First-principles data

Q: What does r2SCAN+rVV10 give for Y6Sn2SbTe3 (space group C2/m)?
A: The mean Y Bader volume is 17.2 Å³, the mean Sn Bader volume is 42.2 Å³, the mean Sb Bader volume is 41.9 Å³ and the mean Te Bader volume is 42.2 Å³.

Task: estimate the r2SCAN result for AlPO4-31.
Answer: mean Al Bader volume 3.5 Å³, mean P Bader volume 2.7 Å³ and mean O Bader volume 18.7 Å³

Task: estimate the r2SCAN result for rhombohedral KNbO3 (space group R3m).
Answer: mean K Bader volume 15.8 Å³, mean Nb Bader volume 9.2 Å³ and mean O Bader volume 13.4 Å³

Q: What does r2SCAN+rVV10 give for FrTl4Cl5 (space group Immm)?
A: The mean Fr Bader volume is 42.0 Å³, the mean Tl Bader volume is 33.1 Å³ and the mean Cl Bader volume is 33.8 Å³.